Simulation summary

* Pb6Hg2S3Se5 (Pm): DFT (r2SCAN) hole mass (harmonic mean over directions) 0.300 m_e
* tetragonal Hf2ZrTiO8 (P-42m), +2.4% biaxial strain in the (001) plane, other dimensions held: DFT (PBEsol) energy relative to the unstrained cell 19.39 meV/atom, mean in-plane stress, positive in tension 11.96 GPa
* wurtzite CdSe (P63mc), +1.5% uniaxial strain along [0001]: bond-order (force field) energy relative to the unstrained cell 1.313 meV/atom, uniaxial stress, positive in tension 1.047 GPa
* monoclinic Y3InGa3AlN8 (Pm), +3% uniaxial strain along [001], other dimensions held: HSE06@PBE calculated band gap 2.09 eV
* CsCl-type TlBr (Pm-3m): DFT (PBEsol) mean electron mass 0.18 m_e; vs experimental value: electron mass 0.5 m_e (cubic, polaron)
* rhombohedral Ag3BO3 (R32), -1.2% uniaxial strain along [0001]: DFT (PBEsol) calculated band gap 0.00 eV
* rhombohedral InGaNSb (R3m): DFT (PBE) energy of formation 0.14 eV/atom
* orthorhombic PtNi3Si4 (Cmmm): DFT (PBE) calculated band gap 0.00 eV
* trigonal MgZn2S3 (P3m1): DFT (PBE) shear modulus (Hill average) 26.93 GPa, Young's modulus (Hill average) 70.82 GPa, elastic constant C11 107.6 GPa, elastic constant C12 44.70 GPa, elastic constant C13 37.74 GPa
* K2NaGaP2 (Ibam): DFT (PBEsol) mean electron mass 0.16 m_e
* trigonal Ir3Co7 (P3m1), at 10 GPa: DFT (r2SCAN) density of states within about 0.2 eV of the Fermi level 0.849 states/eV per atom, spin polarisation near the Fermi level -37.38 %, largest spin moment on one atom 1.973 μB
* Fe2CoNi (P2/m): EAM (force field) (remark: without LO-TO splitting) top optical phonon 314 cm-1
* monoclinic Cd4Te3S (Cm): HSE06@PBE calculated band gap 1.05 eV
* tetragonal Pb2HfTiO6 (P4mm), at 20 GPa: PW91 calculated smallest direct gap 1.793 eV
* WReS2Se2 (Pm): DFT (LDA) density of states within about 0.4 eV of the Fermi level 0.185 states/eV per atom
* monoclinic WMo3 (P2/m): SevenNet-l3i5 (machine-learned potential) (remark: without LO-TO splitting) top optical phonon 212 cm-1